Crystal  Symmetry  Functional  Result
Bi₂Pd₄Hf₃Sb₂  I-42m  r²SCAN + SOC  VB spin splitting 31 meV; VB spin-splitting coefficient α 0.53 eV Å; conduction-electron spin splitting 0.00 meV; spin-splitting coefficient α for conduction electrons 0.24 eV Å
Ca3Ni2P3  Cmcm  r²SCAN  λ at the reflectance dip 520 nm; reflectivity at the bottom of the spectral dip 37 %